Simulation summary

Calculations on a Ta-on-Al substitution in alpha-Al2O3 (R-3c) (charge 0, spin 1, about C3 symmetry, nucleus: Al with 6 O at 1.84 to 1.97 Å, 2.85 Å from the atom with the most spin, mean of 3 alike) with PBEsol on HSE06 geometries yield a quadrupole coupling eQVzz/h of ²⁷Al of -2.09 MHz and a net spin on the atom (in its Voronoi cell) of 0.009 electrons. With DD-PBE0 on HSE06 geometries, we obtain for a defect pair of a Si-on-Al substitution and an O-on-N substitution in aluminum nitride (AlN) (charge -1, spin 1/2, about Cs symmetry, nucleus: Al with 4 N at 1.86 to 1.89 Å, 3.04 Å from the atom with the most spin, mean of 2 alike) a quadrupole coupling eQVzz/h of ²⁷Al of 2.19 MHz and a net spin on the atom (in its Voronoi cell) of 0.005 electrons.